First-principles data

HSE06 predicts that tetragonal SnCd2HgS4 (#82) (remark: doubtful: the cell and its end members may not have kept one structure) has a mixing enthalpy with respect to I-42m SnHg3S4 and I-42m SnCd3S4 of 1.611 meV atom⁻¹. PBEsol predicts that cadmium substituting for indium (CdIn) (site 1 of 4) in triclinic In4Ga3As3Sb4 (#1) (1 in 8) (remark: doubtful) has a ΔE_sub of 0.4 eV. PET-OMAD-S (machine-learned potential) predicts that monoclinic Ti8Si2CN3 (#8) has a polycrystalline shear wave velocity of 4.705 km s⁻¹ and a Debye temperature from elastic constants of 680.7 K. r2SCAN gives a (010)-oriented surface of monoclinic Sr2Pt2InSn3 (#8) (11.1 Å film) a WF of 3.9 eV. optB88-vdW predicts that lanthanum substituting for vanadium (La_V) in cubic VPd3 (#221) (1 in 8) has an average DOS within approximately ±0.4 eV of the Fermi level of 0.954 states/eV per atom, an electron spin polarization in an energy window around EF of 69.06 % and a largest local spin magnetic moment μ_spin of 1.501 μ_B. PBEsol predicts that a (11-20)-oriented surface of rhombohedral CaScSe2 (#166) (3.9 Å film) has an average DOS within approximately ±0.2 eV of the Fermi level of 0.935 states/eV per atom. HSE06 predicts that bismuth substituting for arsenic (BiAs) (site 2 of 3) in orthorhombic Ga4AlP2As3 (#44) (1 in 15) (remark: doubtful: it includes the strain energy of another functional's geometry) has a ΔE_sub of 1.6 eV. PBEsol predicts that the (100) surface of Rh2O3(II)-type Fe2O3 (Pbcn) (6.9 Å film) has an average DOS within approximately ±0.2 eV of the Fermi level of 0.625 states/eV per atom, an electron spin polarization in an energy window around EF of -85.49 % and a largest local spin magnetic moment μ_spin of 2.374 μ_B. r2SCAN predicts that O substituting for N (site 3 of 8) in Ga5Al3N8 (R3m) (4.17% O) has a lattice parameter along the a axis of 3.152 Å, a length of lattice vector c of 61.80 Å, a mean dopant-site bond length (CN = 4) of 1.995 Å and a relative change in mean atomic volume of 0.544 %. LDA gives a (10-11)-oriented surface of trigonal In2Au2Sn (#164) (10.1 Å film) (remark: doubtful: it includes the strain energy of another functional's geometry) a specific surface energy of 0.7 J m⁻². optB86b-vdW gives the (101) surface of Ta4FeRh (P4/mcc) (7.8 Å film) a WF of 4.5 eV. r²SCAN+D3(BJ) gives monoclinic TiAsS4 (#10) a calculated band-gap energy of 0.0 eV. PBEsol predicts that a (110)-oriented surface of cubic PtGaGe (#216) (6.3 Å film) (remark: doubtful) has an average DOS within approximately ±0.2 eV of the Fermi level of 0.347 states/eV per atom. HSE06 predicts that a (110)-oriented surface of cubic ScAu (#221) (4.7 Å film) has an average DOS within approximately ±0.2 eV of the Fermi level of 0.644 states/eV per atom. PBEsol gives the (100) surface of YbCr2Si2 (I4/mmm) (5.6 Å film) (remark: doubtful) a ⟨dNN⟩ of 2.476 Å, a separation of the film's two opposite outermost atomic planes of 3.910 Å and a minimum nearest-neighbour distance of 2.288 Å. PBEsol gives hexagonal Rh3Pt (#194) an average DOS within approximately ±0.2 eV of the Fermi level of 1.835 states/eV per atom. HSE06 predicts that a neutral tungsten monovacancy (VW) in orthorhombic WAl3 (#25) (32-atom cell, W-rich) (remark: doubtful: it includes the strain energy of another functional's geometry) has a formation energy of 1.3 eV. HSE06 predicts that a neutral Sr vacancy in Sr2Pt3AgSn4 (P-4m2) (30-atom cell) has an average DOS within approximately ±0.4 eV of the Fermi level of 0.401 states/eV per atom. PET-OMAD-S (machine-learned potential) predicts that a (001)-oriented surface of tetragonal Pb3SeTe2 (#129) (18.8 Å film) has a specific surface energy of 0.2 J m⁻². r2SCAN gives neutral interstitial oxygen (O_i) in orthorhombic AuAg14Bi (#38) (32-atom cell, from the pure elements) a formation energy of 0.0 eV. PBEsol predicts that a (11-20)-oriented surface of trigonal Co3AgCu2 (#156) (7.7 Å film) has a net magnetization of 0.8 μ_B/atom. r²SCAN+D3(BJ) gives HfSn2S5Se (Cm) a formation enthalpy of -1.0 eV/atom. r2SCAN predicts that neutral interstitial hydrogen (H_i) in tetragonal CaPb4S5 (#87) (40-atom cell) has a maximum host-atom displacement of 0.307 Å. PBEsol+SOC predicts that a (101)-oriented surface of tetragonal CoIn2 (#140) (6.3 Å film) (remark: doubtful: the cells may differ in a second way, such as a distortion that only some of them made, so their differences needn't come from the stated change) has a net magnetization of 0.0 μ_B/atom. r2SCAN gives a neutral zinc monovacancy (VZn) (site 3 of 3) in orthorhombic Rh3Zn2Al (#65) (36-atom cell) an average DOS within approximately ±0.4 eV of the Fermi level of 0.495 states/eV per atom. r2SCAN gives cubic VCrFe2 (#216) (remark: doubtful) a calculated band-gap energy of 0.0 eV. HSE06 gives hexagonal Hf3Zr3GeSi2 (#189) an average DOS within approximately ±0.4 eV of the Fermi level of 0.409 states/eV per atom. r2SCAN gives a (100)-oriented surface of tetragonal Ba2Ca2SbBiS (#107) (5.2 Å film) an IP of 3.1 eV. PBEsol predicts that lead substituting for indium (PbIn) in tetragonal MgIn2SnAs4 (#121) (1 in 10) has a calculated energy of the lowest unoccupied state relative to the highest occupied state of 0.000 eV. PET-OMat-S (machine-learned potential) gives tetragonal Nb5B2P (#140) a bulk modulus B0 of 221 GPa. r2SCAN predicts that a (110)-oriented surface of cubic SnPo (#216) (7.6 Å film) has a specific surface energy of 0.1 J m⁻². r2SCAN predicts that gallium substituting for germanium (GaGe) in monoclinic GeSi4C5 (#5) (1 in 4) has a lattice parameter along the a axis of 9.950 Å, a lattice parameter b of 4.444 Å, a length of lattice vector c of 7.043 Å, a mean dopant-site bond length (CN = 2) of 2.033 Å and a relative change in mean atomic volume of -0.048 %.